According to SG4, neutral antisite yttrium on the rhodium sublattice (site 2 of 3) in La2Rh4Sb3Y (#115) (30-site supercell) has a density of states within about 0.4 eV of the Fermi level of 0.619 states/eV per atom.

According to HSE, a neutral vacancy on the magnesium sublattice (site 3 of 3) in Mg5Pt3 (#2) (32-site supercell) has a density of states within about 0.4 eV of the Fermi level of 0.281 states/eV per atom.

At the GGA-PBEsol level, Pd3RhTe6 (#146) shows a density of states within about 0.4 eV of the Fermi level of 0.546 states/eV per atom.

At the r2SCAN+SOC level, Li substituting for Cu in T′-La2CuO4 (I4/mmm) (1 in 5) (remark: doubtful: the average over energy may be far from the value at the Fermi level itself, and can even change the other way) shows a density of states within about 0.4 eV of the Fermi level of 0.228 states/eV per atom.